Computed values

[DFT-PBEsol] triclinic CuMnGaS3 in P1, spins up-up-down-down: total magnetic moment per atom = 0.00 μ_B/atom